Calculations on a (100) slab of TiNbO4 (about 10 Å thick ({110} on the underlying tetragonal axes), with S for the outermost O) with GGA-PBE yield an average nearest-neighbor distance ⟨dNN⟩ of 2.021 angstrom, a vertical height h between the lowest and highest atoms of 10.49 angstrom and a distance from a substituted site to the nearest host atom in the film of 2.313 angstrom.
Calculations on an Al3Sb2As(11-20) slab [P3m1] (8.6 Å film) with GGA-PBE yield an average nearest-neighbor distance ⟨dNN⟩ of 2.574 angstrom, a geometric slab thickness excluding atomic radii of 7.257 angstrom and a closest atom–atom distance of 2.449 angstrom.